Relaxed structures from a DFT study of an ordered monolayer of the phosphonic acid C8H19O3P (R-PO(OH)2 → RPO3* + H2, R = octyl) on bare Ir(111)

They can include metastable forms, forms that only their symmetry keeps from distorting, and reference structures, such as a clean host or a free molecule. Many lattices were held, and may come from another functional. Learned potentials proposed many of the starting structures, and made any amorphous part.

A slab (8 C, 17 H, 12 Ir, 3 O and 1 P atoms), relaxed in rev-vdW-DF2 with the first 6 atoms held:
41
Lattice="-4.0664 -2.3477 0 0 -4.6954 0 0 0 36" pbc="T T F"
Ir -2.711 -3.13 1
Ir 0 -3.13 1
Ir -1.355 -0.783 1
Ir -1.355 -3.913 3.213
Ir -2.711 -1.565 3.213
Ir 0 -1.565 3.213
Ir -4.059 -2.351 5.44
Ir -2.703 -4.698 5.471
Ir -1.349 -2.353 5.47
Ir -4.061 -5.467 7.636
Ir -2.693 -3.14 7.642
Ir -1.362 -0.792 7.633
O -4.06 -5.566 9.685
O -2.779 -3.09 9.707
O -1.275 -0.745 9.677
P -4.066 -2.35 10.164
C -0.107 -4.672 11.955
H -2.999 -5.223 12.177
H -1.113 -4.261 12.153
H -0.115 -1.024 12.303
H -2.139 -2.002 12.635
C -3.12 -6.192 12.691
C -3.546 -5.984 14.145
H -0.459 -3.118 14.15
H -2.378 -4.21 14.593
H -3.734 -2.276 14.61
C -2.583 -5.204 15.035
H -1.608 -1.03 15.083
C -3.156 -5.038 16.443
H -0.065 -2.169 16.37
H -3.387 -6.041 16.852
H -2.041 -3.279 17.053
C -2.272 -4.291 17.438
H -1.298 -4.809 17.533
H -3.89 -3.639 18.703
C -2.931 -4.178 18.813
H -3.197 -5.19 19.169
H -1.792 -2.461 19.533
C -2.07 -3.476 19.861
H -1.136 -4.032 20.047
H -2.601 -3.384 20.822

A slab (8 C, 17 H, 12 Ir, 3 O and 1 P atoms), relaxed in rev-vdW-DF2 with the first 6 atoms held:
41
Lattice="-4.0664 -2.3477 0 0 -4.6954 0 0 0 36" pbc="T T F"
Ir -2.711 -3.13 1
Ir 0 -3.13 1
Ir -1.355 -0.783 1
Ir -1.355 -3.913 3.213
Ir -2.711 -1.565 3.213
Ir 0 -1.565 3.213
Ir -1.349 -2.352 5.441
Ir -2.704 -4.701 5.47
Ir -4.06 -2.351 5.47
Ir -4.05 -5.487 7.631
Ir -1.352 -5.466 7.645
Ir -2.719 -3.139 7.636
O -2.628 -3.096 9.683
O -0.062 -3.096 9.675
O -1.347 -0.878 9.712
P -1.344 -2.363 10.164
C -1.322 -2.482 11.956
H -1.207 -3.564 12.143
H -3.462 -2.315 12.147
H -0.4 -1.994 12.316
H -2.59 -5.552 12.628
C -2.562 -1.96 12.679
H -2.523 -3.546 14.136
C -2.579 -2.44 14.132
H -0.65 -4.69 14.43
H -1.66 -2.096 14.645
C -3.795 -6.71 14.947
H -3.846 -5.606 14.993
H -3.721 -3.694 16.304
C -3.773 -2.59 16.363
H -1.838 -4.84 16.718
H -2.842 -2.275 16.872
C -0.902 -4.542 17.225
H -0.941 -3.439 17.309
H -0.844 -1.566 18.527
C -0.856 -5.16 18.623
H -2.983 -5.02 19.064
H -3.968 -2.542 19.108
C -2.018 -4.743 19.517
H -2.027 -3.651 19.671
H -1.961 -5.219 20.508

A slab (8 C, 17 H, 12 Ir, 3 O and 1 P atoms), relaxed in rev-vdW-DF2 with the first 6 atoms held:
41
Lattice="-4.0664 -2.3477 0 0 -4.6954 0 0 0 36" pbc="T T F"
Ir -2.711 -3.13 1
Ir 0 -3.13 1
Ir -1.355 -0.783 1
Ir -1.355 -3.913 3.213
Ir -2.711 -1.565 3.213
Ir 0 -1.565 3.213
Ir -2.703 -4.7 5.46
Ir -1.35 -2.352 5.46
Ir -4.059 -2.35 5.461
Ir -4.063 -5.484 7.64
Ir -2.704 -3.132 7.63
Ir -1.354 -0.784 7.631
O -4.06 -5.389 9.709
O -2.777 -3.171 9.677
O -1.275 -0.823 9.678
P -4.059 -3.905 10.163
C -4.05 -3.791 11.955
H -3.941 -2.71 12.149
H -2.126 -1.617 12.12
H -3.132 -4.279 12.322
H -1.255 -3.076 12.6
C -1.232 -1.972 12.66
H -1.208 -5.095 14.131
C -1.266 -1.506 14.116
H -3.408 -6.306 14.38
H -0.356 -1.857 14.639
H -2.541 -3.044 14.946
C -2.494 -1.939 14.91
C -2.496 -6.068 16.329
H -2.448 -4.963 16.276
H -0.565 -3.817 16.656
H -1.57 -1.686 16.848
C -3.701 -6.468 17.174
H -3.746 -2.876 17.253
H -3.657 -4.752 18.48
C -3.671 -5.853 18.573
H -1.738 -3.653 18.988
H -2.723 -6.126 19.068
C -0.778 -3.924 19.454
H -0.783 -5.014 19.615
H -0.736 -3.441 20.443

A slab (16 C, 34 H, 28 Ir, 6 O and 2 P atoms), relaxed in rev-vdW-DF2 with the first 14 atoms held:
86
Lattice="-9.4882 -2.3477 0 0 -4.6954 0 0 0 36" pbc="T T F"
Ir -6.777 -5.478 1
Ir -4.066 -5.478 1
Ir -8.133 -3.13 1
Ir -5.422 -3.13 1
Ir -2.711 -3.13 1
Ir 0 -3.13 1
Ir -1.355 -0.783 1
Ir -8.133 -6.261 3.213
Ir -6.777 -3.913 3.213
Ir -4.066 -3.913 3.213
Ir -1.355 -3.913 3.213
Ir -5.422 -1.565 3.213
Ir -2.711 -1.565 3.213
Ir 0 -1.565 3.213
Ir -8.129 -4.695 5.449
Ir -2.721 -4.692 5.435
Ir -1.354 -2.359 5.438
Ir -9.477 -2.345 5.437
Ir -4.07 -2.346 5.445
Ir -5.429 -4.694 5.478
Ir -6.773 -2.348 5.483
Ir -4.049 -5.465 7.622
Ir -8.153 -3.121 7.646
Ir -5.428 -3.132 7.649
Ir -2.677 -3.142 7.64
Ir -0.034 -3.141 7.645
Ir -1.355 -0.777 7.566
Ir -6.775 -5.481 7.652
O -4.002 -5.553 9.663
O -9.468 -5.442 9.713
O -6.887 -5.428 9.714
O -8.204 -3.226 9.711
O -5.307 -3.071 9.712
O -2.73 -3.074 9.71
P -8.181 -4.708 10.19
P -4.018 -2.332 10.167
H -2.661 -5.165 11.77
C -8.221 -4.687 11.992
C -3.976 -2.19 11.953
H -6.914 -2.973 12.123
H -4.921 -1.693 12.232
H -8.291 -5.735 12.336
H -9.175 -4.195 12.252
H -1.85 -1.953 12.274
H -3.984 -3.196 12.402
C -2.77 -1.359 12.417
H -6.11 -4.504 12.453
C -7.044 -3.943 12.636
H -1.676 -3.852 13.685
C -2.911 -0.925 13.874
H -3.87 -5.079 13.996
C -7.252 -3.715 14.137
H -5.992 -1.964 14.24
H -8.205 -3.172 14.286
H -0.814 -0.581 14.278
C -1.772 -4.727 14.358
H -2.988 -1.814 14.529
H -7.374 -4.687 14.655
H -5.169 -3.46 14.689
C -6.127 -2.913 14.793
H -0.751 -2.467 15.647
C -1.969 -4.253 15.797
H -2.937 -3.719 15.871
H -9.376 -6.231 16.251
H -5.113 -5.527 16.292
C -0.854 -3.346 16.313
C -6.371 -2.592 16.267
H -7.33 -2.047 16.365
H -2.066 -5.131 16.463
H -6.496 -3.53 16.841
H -4.3 -2.301 16.832
C -5.258 -1.75 16.893
H -9.305 -3.448 17.626
C -1.083 -2.876 17.75
H -2.047 -2.337 17.8
C -5.524 -6.056 18.348
H -8.494 -4.877 18.3
C -9.449 -4.329 18.274
H -6.474 -5.492 18.399
H -4.216 -4.309 18.358
H -1.197 -3.757 18.408
C -4.4 -5.217 18.956
H -5.683 -2.274 18.95
H -3.456 -1.089 18.993
H -0.166 -1.622 19.295
H -4.639 -4.902 19.984

A slab (16 C, 34 H, 28 Ir, 6 O and 2 P atoms), relaxed in rev-vdW-DF2 with the first 14 atoms held:
86
Lattice="-9.4882 -2.3477 0 0 -4.6954 0 0 0 36" pbc="T T F"
Ir -6.777 -5.478 1
Ir -4.066 -5.478 1
Ir -8.133 -3.13 1
Ir -5.422 -3.13 1
Ir -2.711 -3.13 1
Ir 0 -3.13 1
Ir -1.355 -0.783 1
Ir -8.133 -6.261 3.213
Ir -6.777 -3.913 3.213
Ir -4.066 -3.913 3.213
Ir -1.355 -3.913 3.213
Ir -5.422 -1.565 3.213
Ir -2.711 -1.565 3.213
Ir 0 -1.565 3.213
Ir -9.484 -7.041 5.445
Ir -2.713 -4.707 5.439
Ir -4.079 -2.344 5.439
Ir -1.345 -2.344 5.435
Ir -8.126 -4.694 5.479
Ir -5.425 -4.693 5.45
Ir -6.781 -2.347 5.482
Ir -4.034 -5.489 7.646
Ir -8.13 -3.132 7.649
Ir -5.404 -3.12 7.645
Ir -2.713 -3.125 7.567
Ir -0.02 -3.117 7.624
Ir -1.392 -0.793 7.639
Ir -6.783 -5.478 7.654
O -6.668 -5.426 9.716
O -4.088 -5.438 9.715
O -5.352 -3.223 9.708
O -0.068 -3.205 9.667
O -8.248 -3.068 9.711
O -1.337 -0.727 9.709
P -5.374 -4.704 10.19
P -0.05 -4.68 10.168
H -1.423 -2.839 11.789
C -5.334 -4.675 11.991
C -0.089 -4.547 11.954
H -6.637 -2.958 12.117
H -8.636 -6.391 12.234
H -4.379 -4.181 12.248
H -5.264 -5.721 12.343
H -2.215 -4.335 12.291
C -1.301 -3.732 12.43
H -0.07 -0.862 12.396
H -7.444 -4.486 12.453
C -6.508 -3.927 12.633
H -2.408 -1.548 13.729
C -1.15 -3.306 13.889
H -0.192 -2.759 14.004
C -6.295 -3.697 14.133
H -7.566 -1.952 14.249
H -5.344 -3.15 14.277
H -3.241 -2.986 14.334
C -2.289 -2.425 14.397
H -1.06 -4.2 14.536
H -6.166 -4.67 14.649
H -8.374 -3.456 14.703
C -7.42 -2.902 14.799
H -3.313 -4.882 15.722
C -2.066 -1.957 15.834
H -1.103 -1.413 15.891
H -8.432 -5.527 16.319
C -7.16 -2.583 16.272
H -4.139 -1.619 16.345
H -6.204 -2.031 16.357
C -3.18 -1.067 16.382
H -1.946 -2.84 16.491
H -7.02 -3.523 16.84
C -8.272 -6.447 16.915
H -9.226 -2.311 16.866
H -4.232 -3.548 17.716
C -2.919 -5.29 17.813
H -1.965 -4.732 17.836
C -7.985 -6.059 18.366
H -7.039 -5.489 18.403
H -4.982 -4.988 18.439
C -4.042 -4.417 18.369
H -9.302 -4.319 18.399
H -2.77 -1.474 18.467
C -9.103 -5.226 18.994
H -0.557 -3.449 19.048
H -7.813 -2.277 18.966
H -3.807 -4.037 19.376
H -8.848 -4.908 20.017

A slab (16 C, 34 H, 28 Ir, 6 O and 2 P atoms), relaxed in rev-vdW-DF2 with the first 14 atoms held:
86
Lattice="-9.4882 -2.3477 0 0 -4.6954 0 0 0 36" pbc="T T F"
Ir -6.777 -5.478 1
Ir -4.066 -5.478 1
Ir -8.133 -3.13 1
Ir -5.422 -3.13 1
Ir -2.711 -3.13 1
Ir 0 -3.13 1
Ir -1.355 -0.783 1
Ir -8.133 -6.261 3.213
Ir -6.777 -3.913 3.213
Ir -4.066 -3.913 3.213
Ir -1.355 -3.913 3.213
Ir -5.422 -1.565 3.213
Ir -2.711 -1.565 3.213
Ir 0 -1.565 3.213
Ir -8.134 -4.695 5.448
Ir -5.424 -4.706 5.435
Ir -6.788 -2.345 5.439
Ir -4.059 -2.348 5.433
Ir -2.708 -4.694 5.463
Ir -0.001 -4.694 5.473
Ir -1.347 -2.35 5.477
Ir -6.74 -5.492 7.641
Ir -4.096 -5.467 7.647
Ir -8.113 -3.121 7.634
Ir -5.422 -3.131 7.57
Ir -2.732 -3.128 7.638
Ir -0.001 -3.14 7.649
Ir -1.358 -0.775 7.635
O -4.039 -5.512 9.728
O -9.37 -5.45 9.711
O -6.791 -5.438 9.712
O -8.07 -3.229 9.689
O -2.768 -3.026 9.698
O -1.461 -0.809 9.679
P -8.084 -4.709 10.175
P -2.741 -1.544 10.178
C -8.067 -4.64 11.971
H -1.395 -4.513 12.049
H -6.658 -2.989 11.964
C -2.626 -1.591 11.97
H -1.867 -2.366 12.166
H -5.924 -4.56 12.301
H -8.98 -4.09 12.264
H -8.159 -5.67 12.358
H -3.585 -1.969 12.365
C -6.813 -3.937 12.515
C -2.211 -4.973 12.637
H -3.057 -4.264 12.613
C -6.928 -3.65 14.012
H -5.551 -1.983 14.008
H -0.938 -1.277 14.054
C -1.752 -0.53 14.074
H -0.467 -3.492 14.244
H -7.84 -3.046 14.194
H -4.809 -3.526 14.462
H -7.08 -4.6 14.565
C -5.722 -2.911 14.591
H -2.575 -1.001 14.646
C -1.257 -3.998 14.833
H -2.077 -3.265 14.945
H -4.527 -5.572 16.077
H -9.375 -2.759 16.077
C -5.897 -2.552 16.068
C -0.705 -4.374 16.208
H -6.814 -1.941 16.184
H -8.89 -5.014 16.487
H -3.794 -2.411 16.569
H -6.075 -3.478 16.651
C -4.712 -1.797 16.668
H -1.493 -4.904 16.776
C -0.194 -3.204 17.045
H -1.009 -2.471 17.196
C -4.914 -1.419 18.136
H -8.331 -6.737 18.236
H -5.828 -5.498 18.226
H -3.516 -4.438 18.164
C -9.137 -6 18.401
C -3.725 -5.361 18.732
H -7.818 -4.296 18.747
H -5.107 -2.335 18.725
H -2.812 -1.285 18.707
H -0.445 -4.191 18.946
C -8.614 -4.856 19.266
H -9.415 -4.139 19.506
H -3.906 -5.077 19.78
H -8.198 -5.225 20.217

A slab (8 C, 17 H, 16 Ir, 3 O and 1 P atoms), relaxed in rev-vdW-DF2 with the first 8 atoms held:
45
Lattice="-5.4218 0 0 0 -4.6954 0 0 0 36" pbc="T T F"
Ir -2.711 -3.13 1
Ir 0 -3.13 1
Ir -4.066 -0.783 1
Ir -1.355 -0.783 1
Ir -4.066 -3.913 3.213
Ir -1.355 -3.913 3.213
Ir -2.711 -1.565 3.213
Ir 0 -1.565 3.213
Ir -2.703 -4.689 5.447
Ir -0.007 -4.689 5.445
Ir -4.065 -2.359 5.449
Ir -1.355 -2.343 5.452
Ir -5.398 -3.141 7.646
Ir -4.065 -0.779 7.577
Ir -1.355 -0.773 7.627
Ir -2.735 -3.141 7.657
O -2.648 -3.066 9.741
O -0.057 -3.075 9.707
O -1.349 -0.865 9.686
P -1.346 -2.343 10.187
H -5.056 -0.796 11.705
C -1.256 -2.221 11.977
H -4.542 -2.373 12.315
H -2.1 -1.575 12.277
H -1.421 -3.217 12.422
C -5.332 -1.606 12.408
H -3.636 -4.484 13.494
C -5.37 -1.035 13.826
H -0.709 -0.232 13.872
H -3.285 -1.305 14.339
C -4.018 -0.478 14.275
H -0.286 -1.812 14.541
H -2.286 -3.259 15.279
H -4.781 -3.594 15.539
C -4.069 -4.437 15.614
C -2.707 -3.914 16.069
H -2.001 -0.066 16.165
H -4.48 -0.416 16.391
H -0.927 -1.994 17.052
H -3.449 -2.289 17.287
C -2.752 -3.142 17.388
C -1.376 -2.638 17.827
H -0.683 -3.478 17.999
H -3.179 -3.791 18.176
H -1.432 -2.051 18.757

A slab (8 C, 17 H, 16 Ir, 3 O and 1 P atoms), relaxed in rev-vdW-DF2 with the first 8 atoms held:
45
Lattice="2.7109 4.6954 0 -2.7109 4.6954 0 0 0 36" pbc="T T F"
Ir 0 1.565 1
Ir -1.355 3.913 1
Ir 1.355 3.913 1
Ir 0 6.261 1
Ir 0 3.13 3.213
Ir -1.355 5.478 3.213
Ir 1.356 5.478 3.213
Ir 0 7.826 3.213
Ir 0 0.001 5.449
Ir -1.348 2.353 5.446
Ir 1.347 2.351 5.444
Ir 0 4.687 5.443
Ir 1.344 3.905 7.643
Ir -0.001 6.26 7.583
Ir -0.003 1.58 7.661
Ir -1.344 3.908 7.653
O -0.021 1.481 9.745
O 1.428 3.939 9.698
O -1.425 3.968 9.723
P 2.701 4.689 10.197
H -0.192 7.117 11.763
C 2.621 4.581 11.99
H 1.587 4.873 12.249
H -2.126 5.331 12.434
H -1.403 2.999 12.494
C 0.213 7.851 12.485
H -0.235 5.428 13.662
H 1.216 2.969 13.786
C -0.392 7.58 13.863
C -0.03 6.205 14.426
H 1.061 6.158 14.615
H -0.079 8.365 14.579
H -0.57 3.71 15.516
H -1.878 5.882 15.501
C -0.789 5.856 15.707
C -0.415 4.492 16.286
H 0.669 4.475 16.515
H -0.608 6.64 16.467
H -2.284 4.143 17.315
H -0.983 1.961 17.368
C -1.201 4.126 17.545
C -0.815 2.759 18.11
H -1.042 4.906 18.312
H 0.253 2.732 18.384
H -1.398 2.509 19.011

A slab (8 C, 17 H, 16 Ir, 3 O and 1 P atoms), relaxed in rev-vdW-DF2 with the first 8 atoms held:
45
Lattice="-5.4218 0 0 0 -4.6954 0 0 0 36" pbc="T T F"
Ir -2.711 -3.13 1
Ir 0 -3.13 1
Ir -4.066 -0.783 1
Ir -1.355 -0.783 1
Ir -4.066 -3.913 3.213
Ir -1.355 -3.913 3.213
Ir -2.711 -1.565 3.213
Ir 0 -1.565 3.213
Ir -2.715 -4.695 5.442
Ir -1.354 -2.357 5.441
Ir -5.416 0 5.442
Ir -4.066 -2.348 5.467
Ir -2.691 -3.129 7.641
Ir -4.067 -0.785 7.626
Ir -1.355 -0.793 7.579
Ir -0.02 -3.129 7.653
O -5.361 -3.196 9.739
O -2.769 -3.185 9.705
O -4.058 -0.7 9.687
P -4.058 -3.917 10.186
H -2.311 -0.721 11.702
C -3.971 -4.037 11.977
H -1.843 -3.838 12.342
H -4.804 -0.002 12.274
C -2.615 -4.625 12.414
H -4.157 -3.044 12.421
H -0.911 -1.752 13.479
C -2.654 -0.524 13.823
H -3.409 -1.334 13.852
C -1.3 -1.077 14.268
H -0.573 -0.245 14.346
H -3.001 -4.458 14.548
H -4.961 -2.972 15.266
H -2.041 -2.69 15.502
C -1.348 -1.833 15.596
C -5.401 -2.333 16.058
H -4.714 -1.472 16.168
H -1.782 -1.18 16.378
H -3.595 -4.228 17.041
H -0.699 -3.984 17.253
C -0.021 -3.118 17.37
C -4.063 -3.599 17.818
H -3.386 -2.749 18.003
H -0.469 -2.486 18.16
H -4.116 -4.195 18.742
